formula  system  functional  quadrupole coupling eQVzz/h of ¹¹B [MHz]  field-gradient asymmetry η  net spin on the atom (in its Voronoi cell) [electrons]  net s spin on the atom (in its PAW sphere) [electrons]  net p spin on the atom (in its PAW sphere) [electrons]
c-boron nitride  defect pair of a boron monovacancy and substitutional carbon on the boron site, charge -1, spin 1/2, about Cs symmetry, nucleus: B with 4 N at 1.48 to 1.60 Å, 3.05 Å from the atom with the most spin, mean of 2 alike  HSE06  -1.22  0.09  -0.002  -0.001  -0.002